DFT results

crystal	space group	functional	energy of formation [eV per atom]
TiRhAs	F-43m	DFT-r2SCAN	-1.01
H2Si2O3	I213	DFT-r2SCAN	-1.91
potassium sodium antimonide (K2NaSb)	No. 194	r2SCAN+rVV10	-0.58
BiBO3	R3	r2SCAN+rVV10	-1.98
EuLi2GeS4	No. 121	DFT-PBE	-1.24
intermetallic NbGaAl6	No. 123	DFT-r2SCAN	-0.11
cobalt rhodium germanide (CoRhGe2)	No. 31	DFT-r2SCAN	-0.29
chromium thorium vanadium sulfide (CrTh2VS6)	No. 14	DFT-r2SCAN	-1.83
Ca3LaMn3O9	P1	r2SCAN+U	-2.75
Al3La2I12Br3	No. 167	DFT-r2SCAN	-1.24
lead titanium rhenium oxide (Pb2TiReO6)	No. 12	r2SCAN+U	-2.01
iron(II) phosphite	No. 31	r2SCAN+U	-1.69